Calculated properties

gas-phase reaction Zn(GeH3)Cl → ZnCl + GeH3 by PBE0-D3(BJ) => reactant Zn-Ge distance to the leaving group 2.352 Å, total WMBO to the leaving ligand 0.74, compliance-based force constant of the bond that breaks 143 N/m, atoms-in-molecules (AIM) charge on the leaving ligand in the reactant -0.06 e, electronic dissociation energy to frozen fragments 291 kJ/mol
amorphous In-Ga-Zn oxide (In:Ga:Zn = 2:1:1), 13 O atoms (those within 4 Å of the defect) at an O vacancy holding one H (charge +1; as H on metal; the missing O was bonded to 2 In and 2 Zn; nearest metals Zn at 1.8 Å, Zn at 2.0 Å, In at 2.3 Å, In at 2.6 Å and Ga at 3.4 Å) by DFT-r2SCAN (remark: not checked against measurements; a learned potential made the glass; without the cell's charged background, about 0.2 eV higher per unit of positive charge) => average O 1s XPS binding-energy shift (initial-state approximation, referenced to the same atoms without the defect) 0.16 eV
HfO2 (Pca21), Cd on Hf's site, with the pure elements as reservoirs by DFT-HSE06 (remark: a hybrid suits this metal reservoir poorly; not checked against measurements) => defect formation energy with EF halfway between the VBM and CBM 7.65 eV, energetically most favorable charge state, Fermi level halfway between VBM and CBM -2 e, ΔEf(q = 0) with the Fermi energy at the VBM 11.38 eV, ΔEf(q = -2) with the Fermi energy at the VBM 13.73 eV
CH3NC(ads) on Ru(0001) by rev-vdW-DF2 => d(C_ads–Ru_surf), shortest 2.02 Å, d(N_ads–Ru_surf), shortest 2.17 Å, longest intra-adsorbate C-N bond length 1.45 Å, longest intra-adsorbate C-H bond length 1.11 Å
single layer of NbOI2-type NbOCl2, biaxial strain ε = -4%, zero polar displacement, lattice fixed to that of the polar phase by r2SCAN+rVV10 (remark: not checked against measurements; it has no polar well) => ΔE relative to the polar phase 0.0 meV per 8-atom cell
gas-phase dissociative electron attachment e⁻ + Al(tBu)Cl2 → AlCl2 + tBu⁻ by r2SCAN-D4//ωB97X-D3(BJ) (remark: not checked against measurements) => 0 K thermochemical threshold energy 2.88 eV
gaseous BBr3(OMe2), name: tribromo(dimethyl ether)boron by ωB97M-V//ωB97X-D3(BJ) => Br 4p character of the orbital vacated on vertical ionization 99 %, r.m.s. radius of the orbital that loses an electron on vertical ionisation 2.3 Å
cubic BAs (F-43m), interstitial Mg (Mg_i), lowest-energy state along the hop path by DFT-r2SCAN (remark: not checked against measurements) => elastic dipole P at charge +2, Fermi level at the valence band maximum, with Pij = P δij (positive for expansion of the host) 15.8 eV
single Li adatom on suspended graphene with one C vacancy, biaxially stretched by 4% by RPBE on r2SCAN+rVV10 geometries (remark: not checked against measurements) => permeation barrier across the sheet, referenced to the landing site 1.81 eV
amorphous InGaZnO4 cooled from the melt at 270 K/ps, In atom (bonded to 5 O; 3.75 Å from the defect) at an O vacancy holding one H (charge +1; as H on metal; the missing O was bonded to 1 In and 3 Zn; nearest metals Zn at 1.9 Å, Zn at 2.3 Å, In at 2.6 Å, Zn at 2.9 Å and Ga at 3.2 Å) by HSE06 on r2SCAN geometries (remark: such values missed their lab check, which had only other elements; a learned potential made the glass; includes a lasting rearrangement of the glass) => indium-115 quadrupolar coupling C_Q -204 MHz
bare Pt(111), O atom (in Cl2MoO; bonded to Mo) of the adsorbed product of the step MoO2Cl2 → MoOCl2* + O*, coverage 0.94 per nm² by PBEsol ΔSCF on r2SCAN+rVV10 geometries (remark: not checked against measurements; the program warned about the relaxation's electronic state; the product may have lower forms) => O 1s core-electron binding energy shift (ΔCEBE) relative to O bound to Mo in an isolated MoO2Cl2 molecule once the adsorbate-free substrate's work function is added -2.37 eV
scandium-doped TiO2 anatase (2 Sc in place of titanium and 1 vacant oxygen site in 24 formula units), most stable arrangement identified, unstressed, Pmm2 (No. 25), ideal anatase frame with a ≤ b by r2SCAN+rVV10 (remark: not checked against measurements) => cell parameter a 3.782 Å, unit cell parameter b 3.786 Å, c 9.659 Å, formula unit volume Vfu 34.57 Å^3
amorphous In-Ga-Zn-O (In:Ga:Zn = 2:2:1), O atom (bonded to 3 In and 1 Ga; 2.48 Å from the defect) at interstitial H (charge -1; as H on metal; nearest metals In at 1.8 Å, In at 2.0 Å, Ga at 2.8 Å, In at 3.1 Å and Zn at 3.2 Å) by DFT-r2SCAN (remark: not checked against measurements; a learned potential made the glass; usually not the lowest form at this charge; without the cell's charged background, about 0.2 eV higher per unit of positive charge; with the core hole its sign may differ) => initial-state ΔBE(O 1s) vs. the O mean in the defect-free film 0.83 eV, O 1s BE shift (initial state only, same atom, defective minus pristine) -0.09 eV
TiN (Fm-3m), randomly placed H atoms on N sites, 5.8 per 100 lattice sites, or 12% of the N sites by DFT-PBEsol => smallest nearest-neighbour separation between hydrogen atoms 2.90 Å, shortest H–N distance 2.90 Å, shortest H–Ti distance 2.01 Å, smallest nearest-neighbour separation between nitrogen atoms 2.94 Å, shortest N–Ti distance 2.01 Å, smallest nearest-neighbour separation between titanium atoms 2.83 Å
Y-substituted Pbca Hf0.5Zr0.5O2 (6.25% of cation sites) carrying both compensating (1.56%) and uncompensated (1.56%) vacancies on the O sublattice, cell and ions relaxed to zero stress, single Hf15Zr15Y2O62 SQS cell by HSE06 on r2SCAN+rVV10 geometries (remark: not checked against measurements) => ΔE_HOMO relative to the polar Pca2_1 phase, aligned at the anions -0.02 eV, CBM position referenced to the CBM of the polar Pca21 phase, using anion alignment -0.04 eV
Ga-adatom-stabilized clean GaN(000-1)-(2×2) surface, reaction CH4(g) → CH3* + H* (dissociative adsorption; CH3 goes to the Ga adatom and H to the N rest atom) at an adatom and the nearest rest atom (bare Ga and bare N), periodic surface cell, 1.05 nm² by r2SCAN+rVV10 => q_Bader of the reacting N atom at the TS -1.57 e, q_Bader of the reacting Ga atom at the TS 1.51 e, q_Bader of the reacting C atom at the TS -0.40 e, q_Bader of the reacting H atom at the TS 0.38 e
a rearranged form of fluorinated wurtzite ZnO(10-10), with F, after replacing 1.5 O per nm² by 2 F each, 1.34 nm² cell by RPBE//r2SCAN+rVV10 (remark: a rebuilt layer, which a real surface needn't reach) => shift of the vacuum level from the unmodified surface, relative to the potential deep in the slab 0.26 eV
In vacancy with added H near the amorphous HfO2/amorphous In3GaZn2O8 interface, 3.2 Å deep in a-In3GaZn2O8, measured from interface 1 by DFT-HSE06 (remark: one site in one model; this method missed its lab check) => isotropic O-17 hyperfine coupling constant of the atom with the largest spin density, charge state +2 -40.6 MHz
BH3 adsorbed on silanol-terminated α-cristobalite SiO2(101), 4.9 single (non-geminal) silanols per nm², non-dissociative adsorption, θ = 0.61 nm⁻² by RPBE-D3//r2SCAN+rVV10 (remark: the same calculation in r2SCAN+rVV10 missed its lab check; counts from the monomer, though the vapour can be largely dimers) => adsorption energy E_ads (negative = exothermic) -0.78 eV
MoO2(C2O4)2²⁻ (aq), octahedral, singlet, ligand bound by 4 carboxyl O; ligand, in any protonation state: oxalate by ωB97M-V/SMD//B3LYP-D4 with 12 explicit outer waters => combined IAO charge of all outer-sphere H2O molecules -0.38 e
two-atom system of uncharged Nb and Pt in free space, lowest state found, impact parameter b = 0, vs. Ecm by scalar-relativistic CCSD(T) (remark: not checked against measurements) => r_min at 300 eV 0.957 Å, r_min at 1000 eV 0.725 Å
MoF6(ads) on Mo5Si3(110) with Si termination by detailed balance with unit sticking on rev-vdW-DF2 (remark: this method missed its lab check on binding energies) => log10 of the rate constant for desorption in s⁻¹ at 200 °C -0.5, log10 of the rate constant for desorption in s⁻¹ at 300 °C 2.2, log10 of the rate constant for desorption in s⁻¹ at 400 °C 4.1
rutile MgF2, O on the F site (O_F) by DD-RSH-CAM (remark: the carriers may be the host's own; a charge may not be stable; the host's gap may be too wide; this method missed its lab check) => charge-state transition level (+1/0) referenced to the VBM 4.95 eV, charge-state transition level (+1/0) under the CBM 9.26 eV
gas-phase ligand-exchange reaction RuF5 + Al(CH3)3 → Ru(CH3)F4 + Al(CH3)2F by collision theory for hard spheres 5 Å across (remark: not checked against measurements; no saddle was found, and the real rate may be far lower) => upper bound on log10 k_HPL at 100 °C (k in cm³/molecule/s) -9.5, upper bound on log10 k_HPL at 200 °C (k in cm³/molecule/s) -9.5, upper bound on log10 k_HPL at 300 °C (k in cm³/molecule/s) -9.4, upper bound on log10 k_HPL at 400 °C (k in cm³/molecule/s) -9.4